With r2SCAN meta-GGA, we obtain for an O atom (neighbours Ga at 1.95 Å (which has 4 O), In at 2.23 Å (6 O), In at 2.24 Å (5 O), In at 2.35 Å (6 O); 2.42 Å from the defect) at an O vacancy (charge 0; the missing O was bonded to 2 In and 1 Ga; nearest metals In at 1.9 Å, In at 2.1 Å, Ga at 2.2 Å, In at 3.6 Å and In at 3.6 Å) in amorphous In-Ga mixed oxide with a molar In-to-Ga ratio of 2:1 (remark: not checked against measurements; a learned potential made the glass; it may ionize in a larger cell; with the core hole its sign may differ) an initial-state O 1s binding-energy shift (relative to its element's mean in the defect-free film) of 0.54 eV and an initial-state O 1s binding-energy shift (relative to the same atom without the defect) of 0.54 eV. Calculations on an O atom (bonded to 1 In and 2 Ga; to 2 Ga without the defect; 3.09 Å from the defect) at interstitial H (charge -1; as a hydroxyl; nearest metals Ga at 2.4 Å, In at 2.6 Å, Ga at 2.6 Å, Ga at 2.9 Å and In at 3.2 Å) in amorphous In-Ga oxide (In:Ga = 1:5) with r2SCAN meta-GGA (remark: not checked against measurements; a learned potential made the glass; metals trap two of the electrons, and in HSE06 such forms are almost never as stable as charge +1; includes a lasting rearrangement of the glass; without the cell's charged background, about 0.2 eV higher per unit of positive charge; with the core hole its sign may differ) yield an initial-state O 1s binding-energy shift (relative to its element's mean in the defect-free film) of -0.22 eV and an initial-state O 1s binding-energy shift (relative to the same atom without the defect) of 1.07 eV. With r2SCAN meta-GGA, we obtain for an O atom (bonded to 1 In, 1 Ga and 2 Zn; 2.96 Å from the defect) at an O vacancy holding one H (charge -1; as H on metal; the missing O was bonded to 1 In and 2 Ga; nearest metals Ga at 1.7 Å, Ga at 1.8 Å, In at 2.4 Å, Zn at 2.8 Å and Zn at 3.2 Å) in amorphous-phase InGaZnO4 (remark: not checked against measurements; a learned potential made the glass; metals trap two of the electrons, and in HSE06 such forms are almost never as stable as charge +1; without the cell's charged background, about 0.2 eV higher per unit of positive charge; with the core hole its sign may differ) an initial-state O 1s binding-energy shift (relative to its element's mean in the defect-free film) of 0.21 eV and an initial-state O 1s binding-energy shift (relative to the same atom without the defect) of -0.17 eV. With r2SCAN meta-GGA, we obtain for an O atom (bonded to 1 Ga and 2 Zn; 3.69 Å from the defect) at an O vacancy (charge 0; the missing O was bonded to 1 In, 1 Ga and 1 Zn; nearest metals Ga at 1.7 Å, Zn at 1.7 Å, In at 2.2 Å, In at 3.0 Å and Zn at 3.3 Å) in a-In–Ga–Zn–O with cation ratio In:Ga:Zn = 2:1:3 (remark: not checked against measurements; a learned potential made the glass; with the core hole its sign may differ) an initial-state O 1s binding-energy shift (relative to its element's mean in the defect-free film) of -0.23 eV and an initial-state O 1s binding-energy shift (relative to the same atom without the defect) of 0.00 eV. With r2SCAN meta-GGA, we obtain for an O atom (bonded to 4 In; 3.83 Å from the defect) at interstitial H (charge +1; as a hydroxyl; nearest metals In at 2.5 Å, In at 2.7 Å, In at 2.9 Å, In at 3.0 Å and In at 3.1 Å) in amorphous In-Ga mixed oxide with a molar In-to-Ga ratio of 3:1 (remark: not checked against measurements; a learned potential made the glass; without the cell's charged background, about 0.2 eV higher per unit of positive charge; with the core hole its sign may differ) an initial-state O 1s binding-energy shift (relative to its element's mean in the defect-free film) of 0.21 eV and an initial-state O 1s binding-energy shift (relative to the same atom without the defect) of 0.12 eV. With r2SCAN meta-GGA, we obtain for an O atom (bonded to 2 In and 2 Zn; 2.77 Å from the defect) at an O vacancy holding two H (charge 0; as two H on metals; the missing O was bonded to 1 In and 3 Zn; nearest metals Zn at 1.9 Å, Zn at 2.0 Å, In at 2.1 Å, Zn at 2.7 Å and Zn at 2.9 Å) in amorphous In-Zn mixed oxide with a molar In-to-Zn ratio of 1:2 (remark: not checked against measurements; a learned potential made the glass; with the core hole its sign may differ) an initial-state O 1s binding-energy shift (relative to its element's mean in the defect-free film) of 0.20 eV and an initial-state O 1s binding-energy shift (relative to the same atom without the defect) of 0.07 eV. Calculations on an O atom (bonded to 2 In and 2 Ga; to 1 In and 2 Ga without the defect; 2.62 Å from the defect) at an O vacancy holding two H (charge 0; as two H on metals; the missing O was bonded to 2 In and 2 Ga; nearest metals Ga at 1.6 Å, Ga at 1.9 Å, In at 2.9 Å, In at 3.4 Å and In at 3.5 Å) in amorphous In-Ga-Zn oxide (In:Ga:Zn = 3:2:1) with r2SCAN meta-GGA (remark: not checked against measurements; a learned potential made the glass; includes a lasting rearrangement of the glass; with the core hole its sign may differ) yield an initial-state O 1s binding-energy shift (relative to its element's mean in the defect-free film) of 0.33 eV and an initial-state O 1s binding-energy shift (relative to the same atom without the defect) of 0.38 eV. With r2SCAN meta-GGA, we obtain for an O atom (bonded to 2 Ga and 1 Zn; 3.07 Å from the defect) (the lower in shift of 2 such) at an O vacancy holding one H (charge +1; as H on metal; the missing O was bonded to 2 Ga and 1 Zn; nearest metals Ga at 1.7 Å, Zn at 2.1 Å, Ga at 2.4 Å, Zn at 3.5 Å and Zn at 3.6 Å) in a-In–Ga–Zn–O with cation ratio In:Ga:Zn = 1:1:2 (remark: not checked against measurements; a learned potential made the glass; without the cell's charged background, about 0.2 eV higher per unit of positive charge; with the core hole its sign may differ) an initial-state O 1s binding-energy shift (relative to its element's mean in the defect-free film) of 0.62 eV and an initial-state O 1s binding-energy shift (relative to the same atom without the defect) of 0.58 eV. With r2SCAN meta-GGA, we obtain for an O atom (bonded to 3 Ga; 3.37 Å from the defect) at an O vacancy (charge +2; the missing O was bonded to 1 In and 2 Ga; nearest metals In at 2.4 Å, Ga at 2.9 Å, In at 3.3 Å, Ga at 3.4 Å and Ga at 3.5 Å) in amorphous In-Ga mixed oxide with a molar In-to-Ga ratio of 1:1 (remark: not checked against measurements; a learned potential made the glass; includes a lasting rearrangement of the glass; without the cell's charged background, about 0.2 eV higher per unit of positive charge; with the core hole its sign may differ) an initial-state O 1s binding-energy shift (relative to its element's mean in the defect-free film) of 0.35 eV and an initial-state O 1s binding-energy shift (relative to the same atom without the defect) of -0.04 eV. Calculations on an O atom (bonded to 2 In and 1 Ga; 2.36 Å from the defect) at an O vacancy (charge +2; the missing O was bonded to 2 In and 1 Ga; nearest metals Ga at 2.0 Å, In at 2.1 Å, In at 2.5 Å, In at 3.0 Å and In at 3.2 Å) in amorphous In-Ga mixed oxide with a molar In-to-Ga ratio of 1:2 with r2SCAN meta-GGA (remark: not checked against measurements; a learned potential made the glass; without the cell's charged background, about 0.2 eV higher per unit of positive charge; with the core hole its sign may differ) yield an initial-state O 1s binding-energy shift (relative to its element's mean in the defect-free film) of -0.33 eV and an initial-state O 1s binding-energy shift (relative to the same atom without the defect) of 0.58 eV. Calculations on an O atom (bonded to 3 In; 1.73 Å from the defect) at interstitial H (charge -1; as a hydroxyl; nearest metals Zn at 2.4 Å, In at 2.8 Å, In at 2.9 Å, In at 3.0 Å and In at 3.1 Å) in amorphous In-Zn mixed oxide with a molar In-to-Zn ratio of 2:1 with r2SCAN meta-GGA (remark: not checked against measurements; a learned potential made the glass; metals trap two of the electrons, and in HSE06 such forms are almost never as stable as charge +1; without the cell's charged background, about 0.2 eV higher per unit of positive charge; with the core hole its sign may differ) yield an initial-state O 1s binding-energy shift (relative to its element's mean in the defect-free film) of -0.08 eV and an initial-state O 1s binding-energy shift (relative to the same atom without the defect) of 0.32 eV. With r2SCAN meta-GGA, we obtain for an O atom (bonded to 1 Ga and 2 Zn; 3.47 Å from the defect) at interstitial H (charge -1; as H on metal; nearest metals Zn at 1.6 Å, Zn at 1.7 Å, Ga at 2.5 Å, Zn at 2.9 Å and Zn at 2.9 Å) in amorphous Ga-Zn oxide (Ga:Zn = 1:2) (remark: not checked against measurements; a learned potential made the glass; usually not the lowest form at this charge; includes a lasting rearrangement of the glass; without the cell's charged background, about 0.2 eV higher per unit of positive charge; with the core hole its sign may differ) an initial-state O 1s binding-energy shift (relative to its element's mean in the defect-free film) of -0.12 eV and an initial-state O 1s binding-energy shift (relative to the same atom without the defect) of 0.20 eV. Calculations on an O atom (bonded to 2 In and 1 Zn; to 3 In and 1 Zn without the defect; 2.15 Å from the defect) at an O vacancy (charge +2; the missing O was bonded to 2 In and 1 Zn; nearest metals Zn at 2.1 Å, In at 2.5 Å, In at 2.5 Å, Zn at 2.6 Å and In at 3.4 Å) in amorphous In-Zn oxide (In:Zn = 5:1) with r2SCAN meta-GGA (remark: not checked against measurements; a learned potential made the glass; without the cell's charged background, about 0.2 eV higher per unit of positive charge; with the core hole its sign may differ) yield an initial-state O 1s binding-energy shift (relative to its element's mean in the defect-free film) of -0.03 eV and an initial-state O 1s binding-energy shift (relative to the same atom without the defect) of 0.15 eV. Calculations on an O atom (bonded to 3 Ga; 3.77 Å from the defect) at an O vacancy holding one H (charge +1; as H on metal; the missing O was bonded to 3 Ga; nearest metals Ga at 1.7 Å, Ga at 1.9 Å, Ga at 2.8 Å, Ga at 2.9 Å and Ga at 3.2 Å) in amorphous-phase Ga2O3 with r2SCAN meta-GGA (remark: not checked against measurements; a learned potential made the glass; without the cell's charged background, about 0.2 eV higher per unit of positive charge; with the core hole its sign may differ) yield an initial-state O 1s binding-energy shift (relative to its element's mean in the defect-free film) of -0.07 eV and an initial-state O 1s binding-energy shift (relative to the same atom without the defect) of 0.05 eV. With r2SCAN meta-GGA, we obtain for an O atom (bonded to 2 In and 1 Zn; 3.15 Å from the defect) at interstitial H (charge -1; as a hydroxyl; nearest metals Zn at 2.4 Å, In at 2.4 Å, Zn at 2.4 Å, In at 2.5 Å and Zn at 2.9 Å) in amorphous In-Ga-Zn oxide (In:Ga:Zn = 5:1:6) (remark: not checked against measurements; a learned potential made the glass; the structure isn't a minimum in HSE06; it may ionize in a larger cell; metals trap two of the electrons, and in HSE06 such forms are almost never as stable as charge +1; without the cell's charged background, about 0.2 eV higher per unit of positive charge; with the core hole its sign may differ) an initial-state O 1s binding-energy shift (relative to its element's mean in the defect-free film) of -0.08 eV and an initial-state O 1s binding-energy shift (relative to the same atom without the defect) of -0.04 eV. With r2SCAN meta-GGA, we obtain for an O atom (bonded to 3 Ga; 3.87 Å from the defect) at interstitial H (charge -1; as a hydroxyl; nearest metals Ga at 2.3 Å, Ga at 2.5 Å, Ga at 2.5 Å, Ga at 2.6 Å and Ga at 2.7 Å) in amorphous In-Ga-Zn oxide (In:Ga:Zn = 1:4:1) (remark: not checked against measurements; a learned potential made the glass; it may ionize in a larger cell; metals trap two of the electrons, and in HSE06 such forms are almost never as stable as charge +1; without the cell's charged background, about 0.2 eV higher per unit of positive charge; with the core hole its sign may differ) an initial-state O 1s binding-energy shift (relative to its element's mean in the defect-free film) of 0.52 eV and an initial-state O 1s binding-energy shift (relative to the same atom without the defect) of -0.35 eV. Calculations on an O atom (bonded to 4 Zn; 3.03 Å from the defect) at an O vacancy (charge 0; the missing O was bonded to 1 Ga and 3 Zn; nearest metals Zn at 1.5 Å, Zn at 1.6 Å, Zn at 1.6 Å, Ga at 2.6 Å and Zn at 3.2 Å) in amorphous Ga-Zn mixed oxide with a molar Ga-to-Zn ratio of 1:5 with r2SCAN meta-GGA (remark: not checked against measurements; a learned potential made the glass; with the core hole its sign may differ) yield an initial-state O 1s binding-energy shift (relative to its element's mean in the defect-free film) of -0.29 eV and an initial-state O 1s binding-energy shift (relative to the same atom without the defect) of -0.11 eV. With r2SCAN meta-GGA, we obtain for an O atom (bonded to 3 Zn; to 4 Zn without the defect; 1.56 Å from the defect) at interstitial H (charge +1; as a hydroxyl; nearest metals Zn at 2.4 Å, Zn at 2.5 Å, Zn at 2.5 Å, Zn at 2.6 Å and In at 2.7 Å) in amorphous In-Zn mixed oxide with a molar In-to-Zn ratio of 1:5 (remark: not checked against measurements; a learned potential made the glass; without the cell's charged background, about 0.2 eV higher per unit of positive charge; with the core hole its sign may differ) an initial-state O 1s binding-energy shift (relative to its element's mean in the defect-free film) of -0.29 eV and an initial-state O 1s binding-energy shift (relative to the same atom without the defect) of -0.48 eV. With r2SCAN meta-GGA, we obtain for an O atom (bonded to 2 In, 1 Ga and 1 Zn; 3.59 Å from the defect) at interstitial H (charge -1; as a hydroxyl; nearest metals Ga at 2.6 Å, Ga at 2.6 Å, Ga at 2.8 Å, Ga at 3.4 Å and Zn at 3.4 Å) in a-In–Ga–Zn–O with cation ratio In:Ga:Zn = 2:3:1 (remark: not checked against measurements; a learned potential made the glass; it may ionize in a larger cell; metals trap two of the electrons, and in HSE06 such forms are almost never as stable as charge +1; without the cell's charged background, about 0.2 eV higher per unit of positive charge; with the core hole its sign may differ) an initial-state O 1s binding-energy shift (relative to its element's mean in the defect-free film) of -0.09 eV and an initial-state O 1s binding-energy shift (relative to the same atom without the defect) of 0.06 eV. With r2SCAN meta-GGA, we obtain for an O atom (bonded to 1 In, 1 Ga and 2 Zn; 2.51 Å from the defect) at an O vacancy with one H 2.9 Å away (charge -1; as H on metal; the missing O was bonded to 2 Ga and 1 Zn; the metals nearest to the vacant site are In at 2.1 Å, In at 2.1 Å, Zn at 2.2 Å, Zn at 3.3 Å and Ga at 3.4 Å) in a-In–Ga–Zn–O with cation ratio In:Ga:Zn = 2:1:2 (remark: not checked against measurements; a learned potential made the glass; it may ionize in a larger cell; metals trap two of the electrons, and in HSE06 such forms are almost never as stable as charge +1; includes a lasting rearrangement of the glass; without the cell's charged background, about 0.2 eV higher per unit of positive charge; with the core hole its sign may differ) an initial-state O 1s binding-energy shift (relative to its element's mean in the defect-free film) of 0.22 eV and an initial-state O 1s binding-energy shift (relative to the same atom without the defect) of 0.01 eV. Calculations on an O atom (bonded to 3 Ga; 2.70 Å from the defect) at an O vacancy (charge +2; the missing O was bonded to 2 Ga and 1 Zn; nearest metals Ga at 1.9 Å, Ga at 2.1 Å, Zn at 2.5 Å, Ga at 3.4 Å and Ga at 3.5 Å) in amorphous Ga-Zn mixed oxide with a molar Ga-to-Zn ratio of 2:1 with r2SCAN meta-GGA (remark: not checked against measurements; a learned potential made the glass; without the cell's charged background, about 0.2 eV higher per unit of positive charge; with the core hole its sign may differ) yield an initial-state O 1s binding-energy shift (relative to its element's mean in the defect-free film) of 0.34 eV and an initial-state O 1s binding-energy shift (relative to the same atom without the defect) of 0.47 eV. With r2SCAN meta-GGA, we obtain for an O atom (neighbours In at 2.15 Å (which has 5 O), In at 2.17 Å (5 O), In at 2.27 Å (6 O), In at 2.38 Å (6 O); 2.65 Å from the defect) at an O vacancy (charge +2; the missing O was bonded to 4 In; nearest metals In at 2.2 Å, In at 2.4 Å, In at 2.5 Å, In at 2.8 Å and Zn at 3.3 Å) in amorphous In-Ga-Zn oxide (In:Ga:Zn = 3:1:1) (remark: not checked against measurements; a learned potential made the glass; includes a lasting rearrangement of the glass; without the cell's charged background, about 0.2 eV higher per unit of positive charge; with the core hole its sign may differ) an initial-state O 1s binding-energy shift (relative to its element's mean in the defect-free film) of 0.59 eV and an initial-state O 1s binding-energy shift (relative to the same atom without the defect) of 0.31 eV. Calculations on an O atom (neighbours Zn at 1.96 Å (which has 5 O), In at 2.04 Å (5 O), In at 2.06 Å (6 O); 3.15 Å from the defect) at an O vacancy holding one H (charge -1; as H on metal; the missing O was bonded to 3 In; nearest metals In at 1.4 Å, In at 2.2 Å, In at 2.6 Å, In at 3.6 Å and Ga at 3.8 Å) in amorphous In-Ga-Zn oxide (In:Ga:Zn = 4:1:1) with r2SCAN meta-GGA (remark: not checked against measurements; a learned potential made the glass; metals trap two of the electrons, and in HSE06 such forms are almost never as stable as charge +1; includes a lasting rearrangement of the glass; without the cell's charged background, about 0.2 eV higher per unit of positive charge; with the core hole its sign may differ) yield an initial-state O 1s binding-energy shift (relative to its element's mean in the defect-free film) of -0.84 eV and an initial-state O 1s binding-energy shift (relative to the same atom without the defect) of -0.78 eV. With r2SCAN meta-GGA, we obtain for an O atom (bonded to 3 Ga; 3.74 Å from the defect) at an O vacancy with two H 2.7 and 4.2 Å away (charge +2; as one H on metal and a hydroxyl; the missing O was bonded to 3 Ga; the metals nearest to the vacant site are Ga at 2.0 Å, Ga at 2.1 Å, Ga at 2.4 Å, Ga at 2.8 Å and Ga at 3.4 Å) in amorphous Ga-Zn mixed oxide with a molar Ga-to-Zn ratio of 5:1 (remark: not checked against measurements; a learned potential made the glass; without the cell's charged background, about 0.2 eV higher per unit of positive charge; with the core hole its sign may differ) an initial-state O 1s binding-energy shift (relative to its element's mean in the defect-free film) of 1.25 eV and an initial-state O 1s binding-energy shift (relative to the same atom without the defect) of 0.37 eV. With r2SCAN meta-GGA, we obtain for an O atom (bonded to 4 In and 1 Zn; to 3 In without the defect; 3.55 Å from the defect) at an O vacancy holding one H (charge -1; as H on metal; the missing O was bonded to 2 In and 1 Ga; nearest metals In at 1.6 Å, In at 2.1 Å, Ga at 2.4 Å, Zn at 3.6 Å and In at 3.9 Å) in a-In–Ga–Zn–O with cation ratio In:Ga:Zn = 10:1:1 (remark: not checked against measurements; a learned potential made the glass; it may ionize in a larger cell; metals trap two of the electrons, and in HSE06 such forms are almost never as stable as charge +1; without the cell's charged background, about 0.2 eV higher per unit of positive charge; with the core hole its sign may differ) an initial-state O 1s binding-energy shift (relative to its element's mean in the defect-free film) of -0.21 eV and an initial-state O 1s binding-energy shift (relative to the same atom without the defect) of 0.11 eV. With r2SCAN meta-GGA, we obtain for an O atom (bonded to 3 Ga; 3.35 Å from the defect) at interstitial H (charge +1; as a hydroxyl; nearest metals Ga at 2.4 Å, Ga at 2.5 Å, Zn at 2.9 Å, In at 3.1 Å and Ga at 3.2 Å) in a-In–Ga–Zn–O with cation ratio In:Ga:Zn = 1:2:1 (remark: not checked against measurements; a learned potential made the glass; without the cell's charged background, about 0.2 eV higher per unit of positive charge; with the core hole its sign may differ) an initial-state O 1s binding-energy shift (relative to its element's mean in the defect-free film) of 0.83 eV and an initial-state O 1s binding-energy shift (relative to the same atom without the defect) of 0.30 eV. Calculations on an O atom (bonded to 1 In, 1 Ga and 1 Zn; 3.21 Å from the defect) at an O vacancy holding one H (charge +1; as H on metal; the missing O was bonded to 1 Ga and 2 Zn; nearest metals Zn at 1.8 Å, Ga at 1.8 Å, Ga at 2.8 Å, Zn at 2.9 Å and Zn at 3.4 Å) in a-In–Ga–Zn–O with cation ratio In:Ga:Zn = 1:3:6 with r2SCAN meta-GGA (remark: not checked against measurements; a learned potential made the glass; without the cell's charged background, about 0.2 eV higher per unit of positive charge; with the core hole its sign may differ) yield an initial-state O 1s binding-energy shift (relative to its element's mean in the defect-free film) of 0.31 eV and an initial-state O 1s binding-energy shift (relative to the same atom without the defect) of 0.06 eV. Calculations on an O atom (bonded to 2 In and 2 Ga; to 1 In and 2 Ga without the defect; 3.77 Å from the defect) at an O vacancy holding two H (charge 0; as two H on metals; the missing O was bonded to 2 In and 2 Zn; nearest metals In at 2.1 Å, Zn at 2.3 Å, In at 2.4 Å, Zn at 2.6 Å and Zn at 3.7 Å) in amorphous In-Ga-Zn oxide (In:Ga:Zn = 5:1:3) with r2SCAN meta-GGA (remark: not checked against measurements; a learned potential made the glass; with the core hole its sign may differ) yield an initial-state O 1s binding-energy shift (relative to its element's mean in the defect-free film) of -0.01 eV and an initial-state O 1s binding-energy shift (relative to the same atom without the defect) of 0.25 eV. Calculations on an O atom (bonded to 3 Ga; 2.56 Å from the defect) at interstitial H (charge +1; as a hydroxyl; nearest metals Ga at 2.3 Å, Ga at 2.3 Å, Zn at 2.4 Å, Ga at 2.7 Å and Zn at 3.0 Å) in amorphous Ga-Zn mixed oxide with a molar Ga-to-Zn ratio of 1:1 with r2SCAN meta-GGA (remark: not checked against measurements; a learned potential made the glass; includes a lasting rearrangement of the glass; without the cell's charged background, about 0.2 eV higher per unit of positive charge; with the core hole its sign may differ) yield an initial-state O 1s binding-energy shift (relative to its element's mean in the defect-free film) of 0.21 eV and an initial-state O 1s binding-energy shift (relative to the same atom without the defect) of 0.16 eV. With r2SCAN meta-GGA, we obtain for an O atom (bonded to 1 In and 2 Zn; 3.24 Å from the defect) at interstitial H (charge -1; as H on metal; nearest metals Ga at 1.8 Å, In at 1.9 Å, Ga at 3.1 Å, Ga at 3.3 Å and Ga at 3.3 Å) in a-In–Ga–Zn–O with cation ratio In:Ga:Zn = 1:3:2 (remark: not checked against measurements; a learned potential made the glass; usually not the lowest form at this charge; includes a lasting rearrangement of the glass; without the cell's charged background, about 0.2 eV higher per unit of positive charge; with the core hole its sign may differ) an initial-state O 1s binding-energy shift (relative to its element's mean in the defect-free film) of -0.36 eV and an initial-state O 1s binding-energy shift (relative to the same atom without the defect) of 0.04 eV.